We ran hybrid DFT (HSE06) on a Ca–Cu defect pair (Ca_Al–Cu_i) in alpha-Al2O3 (-1 charge state, S = 1/2, symmetry close to C3) (remark: this charge is never the stable one) and found that its total spin population on the Al atoms is 0.33 electrons, its total spin population on the Ca atoms is 0.00 electrons, its total spin population on the Cu atoms is 0.22 electrons and its total spin population on the O atoms is 0.44 electrons.
When Mn on Al's site in wurtzite AlN in P63mc (charge 0, spin 2, about C3v symmetry) is calculated with hybrid DFT (HSE06), the total spin population on the Al atoms is 0.10 electrons, the total spin population on the Mn atoms is 3.78 electrons and the total spin population on the N atoms is 0.12 electrons.